DFT results

1. 4H-silicon carbide, point defect Pt_i, 4H polytype, charge +1, spin 1/2, about C1 symmetry, nucleus: C with 4 Si at 1.85 to 1.91 Å, 2.68 Å from the atom with the most spin: HSE06 isotropic HFCC for ¹³C 13.1 MHz, dipolar ¹³C hyperfine coupling constant T (A∥ = a_iso + 2T) 2.15 MHz, Voronoi spin population of the atom 0.018 electrons, site-projected net spin of s character (PAW sphere) 0.002 electrons, local p-channel spin population (PAW-sphere projection) 0.009 electrons